Simulation summary

[hybrid DFT (HSE06)] GaGeTe3 in Cmc21: calculated Eg^SOC = 0.00 eV
[DFT (r2SCAN)] Sr2LaPt4Ga3 in P-4m2: calculated Eg^SOC = 0.00 eV
[DFT (r2SCAN)] Sr3Ir8B6 in Fmmm: calculated Eg^SOC = 0.00 eV
[DFT (r2SCAN)] LaAu2GaAl in P4/nmm: calculated Eg^SOC = 0.00 eV
[hybrid DFT (HSE06)] NaPbBi in Cmc21: calculated Eg^SOC = 0.00 eV
[DFT (r2SCAN)] NaNp2S3 in Immm: calculated Eg^SOC = 0.00 eV
[DFT (r2SCAN)] Hf5Ge4 in P63/mcm: calculated Eg^SOC = 0.00 eV
[DFT (r2SCAN)] MnPt5 in C2/m: calculated Eg^SOC = 0.00 eV
[DFT (r2SCAN)] SmPt3B in P4mm (remark: 4f levels left out): calculated Eg^SOC = 0.00 eV
[DFT (r2SCAN)] LaRu2Sn2 in I4/mmm: calculated Eg^SOC = 0.00 eV
[DFT (r2SCAN)] Sr2AgAu6Zn in C2/m: calculated Eg^SOC = 0.00 eV
[r2SCAN+rVV10] Ca5PbCl12 in C2/m: calculated Eg^SOC = 4.04 eV
[DFT (r2SCAN)] Ti5B2Sb in I4/mcm: calculated Eg^SOC = 0.00 eV
[r2SCAN+rVV10] Sr2PtBiN in P4/mmm: calculated Eg^SOC = 0.00 eV
[hybrid DFT (HSE06)] BaPd2Sb2 in I4/mmm: calculated Eg^SOC = 0.00 eV
[hybrid DFT (HSE06)] Hf3TaN2 in Cmcm: calculated Eg^SOC = 0.00 eV
[DFT (r2SCAN)] ThSi2 in P6/mmm: calculated Eg^SOC = 0.00 eV; vs experiment: band gap = 0 eV (β, a metal, no gap)
[DFT (r2SCAN)] alpha-Ta5Si3 in I4/mcm: calculated Eg^SOC = 0.00 eV; vs experiment: band gap = 0 eV (metallic, no gap)
[hybrid DFT (HSE06)] Cu6GeMoS8 in F-43m: calculated Eg^SOC = 0.63 eV
[r2SCAN+rVV10] Cs3U2NpSe9 in P-3m1: calculated Eg^SOC = 0.00 eV
[DFT (r2SCAN)] ScNi2Sb2 in P4/nmm: calculated Eg^SOC = 0.00 eV
[DFT (r2SCAN)] K2Au3 in Immm: calculated Eg^SOC = 0.00 eV
[DFT (r2SCAN)] Hf3SiN in Cmcm: calculated Eg^SOC = 0.00 eV
[DFT (r2SCAN)] Nb5Sn2Ge in I4/mcm: calculated Eg^SOC = 0.00 eV
[DFT (r2SCAN)] TiAuSn in P63mc: calculated Eg^SOC = 0.00 eV
[hybrid DFT (HSE06)] La3PTe2 in P-3m1: calculated Eg^SOC = 0.00 eV
[hybrid DFT (HSE06)] La4Bi2SbAs in P2/m: calculated Eg^SOC = 0.00 eV
[DFT (r2SCAN)] Sc2FePt in P4/mmm: calculated Eg^SOC = 0.00 eV
[DFT (r2SCAN)] Ag2Ga3Sn in Cmcm: calculated Eg^SOC = 0.00 eV
[DFT (r2SCAN)] Zr10Si3Sb3 in P-62m: calculated Eg^SOC = 0.00 eV
[hybrid DFT (HSE06)] Ca2Sn2AsP in P4mm: calculated Eg^SOC = 0.00 eV
[r2SCAN+rVV10] Na4In3SbSe8 in R-3m: calculated Eg^SOC = 0.67 eV